Sc2Nb5C5 (P-1) was studied in r²SCAN, where its E_f equals -0.67 eV per atom.

Ti2Fe4AlSb (P4/mmm) was studied in BEEF-vdW, where its E_f equals -0.36 eV per atom.

Within r²SCAN+rVV10, CaHgMo2O8 (P21/c) is found to have an E_f of -2.18 eV per atom.

Within r²SCAN, Ba2PdSi (R3m) is found to have an E_f of -0.60 eV per atom.

Co5B2As (I4/mcm) was studied in r²SCAN, where its E_f equals -0.12 eV per atom.

TcSi24O47 (P1) was studied in r²SCAN, where its E_f equals -2.88 eV per atom.

Ba3ScPt2Zn2O3 (P4/nmm) was studied in r²SCAN, where its E_f equals -1.93 eV per atom.

CaHgSn2P2 (P-3m1) was studied in r²SCAN+rVV10, where its E_f equals -0.47 eV per atom.